| compound | symmetry | case | theory | remark | result |
|---|---|---|---|---|---|
| CuAu-ordered GaAlAs2(100) slab | - | - | band alignment in G0W0 (on r2SCAN's bands) | - | IP (G0W0) 6.05 eV; E_vac − E_CBM (G0W0, most stable face) 3.92 eV |
| NaTmS2 | R-3m | - | hybrid DFT (HSE06) | 4f levels left out | theoretical E_gap 3.23 eV |
| NaAlMo2O8 | C2/c | (001) surface, atoms: as cut, against: CdTe | band alignment (HSE06, as a correction to r2SCAN+rVV10) | - | HSE06 conduction band offset relative to CdTe 1.97 eV; Ev(CdTe) − Ev at the HSE06 level 1.78 eV; barrier height min(Φe, Φh) from CdTe at the HSE06 level 1.78 eV |
| Ni3CuGa | No. 62 | - | DFT (r2SCAN) | - | incompressibility 197 GPa |
| Zr4ZnO2(010) slab | No. 63 | - | DFT (r2SCAN) | - | work function Φ 3.38 eV |
| Ca3In2Cl8 | C2/m | - | hybrid DFT (HSE06) | - | theoretical minimum direct energy gap 4.75 eV |
| Sr4Nb5O15 | C2/m | (20-1) surface | r2SCAN+rVV10 | - | γ_surf 1.52 J/m^2 |
| V2RuOs(221) slab | No. 225 | - | DFT (r2SCAN) | - | work function Φ 4.17 eV |
| Ge5Si11 | No. 1 | - | DFT (r2SCAN) | - | total magnetic moment per atom 0.00 Bohr magnetons per atom |
| Sr4AuCd3 | Pmm2 | - | DFT (r2SCAN) | - | total magnetic moment per atom 0.00 Bohr magnetons per atom |
| Sr2CuN2 | No. 139 | - | optB86b-vdW | the magnetic order is undecided | max. atomic moment 0.15 μB; μ_0M_s 0.00 T; modulus of the electron spin polarization P(EF) 0.00 %; energy of the lowest non-ferromagnetic order relative to the ferromagnetic state -4 meV per magnetic atom |
| Bi2O2S | No. 58 | - | hybrid DFT (HSE06) | - | theoretical minimum direct energy gap 2.04 eV; theoretical SOC-corrected band gap 1.26 eV |